{"compound": "Sc₂ZrAu₃", "space_group": "No. 10", "method": "DFT (r2SCAN)", "average Bader volume of Sc [Å3]": 11.1, "average Bader volume of Zr [Å3]": 15.1, "average Bader volume of Au [Å3]": 26.6}
{"compound": "NaSmCoWO6", "space_group": "P21", "method": "r²SCAN+U", "average Bader volume of Na [Å3]": 8.1, "average Bader volume of Sm [Å3]": 14.4, "average Bader volume of Co [Å3]": 9.1, "average Bader volume of W [Å3]": 8.6, "average Bader volume of O [Å3]": 12.9}
{"compound": "Cs₂PbSe₂S", "space_group": "No. 12", "method": "r²SCAN+rVV10", "average Bader volume of Cs [Å3]": 40.5, "average Bader volume of Pb [Å3]": 25.1, "average Bader volume of Se [Å3]": 45.5, "average Bader volume of S [Å3]": 36.7}
{"compound": "YMg₂Pd₉", "space_group": "No. 166", "method": "DFT (r2SCAN)", "average Bader volume of Y [Å3]": 15.7, "average Bader volume of Mg [Å3]": 6.7, "average Bader volume of Pd [Å3]": 19.8}
{"compound": "Sc4AuSnN", "space_group": "Cmcm", "method": "DFT (r2SCAN)", "average Bader volume of Sc [Å3]": 11.6, "average Bader volume of Au [Å3]": 37.2, "average Bader volume of Sn [Å3]": 38.8, "average Bader volume of N [Å3]": 14.1}
{"compound": "MnFe₄Ru", "space_group": "No. 216", "method": "DFT (r2SCAN)", "average Bader volume of Mn [Å3]": 11.8, "average Bader volume of Fe [Å3]": 11.6, "average Bader volume of Ru [Å3]": 18.0}
{"compound": "Co₂RuGa₄", "space_group": "No. 139", "method": "DFT (r2SCAN)", "average Bader volume of Co [Å3]": 12.9, "average Bader volume of Ru [Å3]": 17.0, "average Bader volume of Ga [Å3]": 13.3}
{"compound": "Cu15Al4Si", "space_group": "P4/mmm", "method": "DFT (r2SCAN)", "average Bader volume of Cu [Å3]": 13.2, "average Bader volume of Al [Å3]": 7.2, "average Bader volume of Si [Å3]": 13.4}
{"compound": "NaLi2AsSe4", "space_group": "I-42m", "method": "r²SCAN+rVV10", "average Bader volume of Na [Å3]": 10.7, "average Bader volume of Li [Å3]": 3.9, "average Bader volume of As [Å3]": 17.1, "average Bader volume of Se [Å3]": 38.6}
{"compound": "V₄MnRh₅", "space_group": "No. 123", "method": "DFT (r2SCAN)", "average Bader volume of V [Å3]": 9.7, "average Bader volume of Mn [Å3]": 11.2, "average Bader volume of Rh [Å3]": 17.4}
{"compound": "CrRh₅Ga₄", "space_group": "No. 47", "method": "DFT (r2SCAN)", "average Bader volume of Cr [Å3]": 10.7, "average Bader volume of Rh [Å3]": 16.5, "average Bader volume of Ga [Å3]": 10.7}
{"compound": "Sc6TeSe2S3", "space_group": "C2/m", "method": "DFT (r2SCAN)", "average Bader volume of Sc [Å3]": 11.3, "average Bader volume of Te [Å3]": 34.2, "average Bader volume of Se [Å3]": 29.8, "average Bader volume of S [Å3]": 25.3}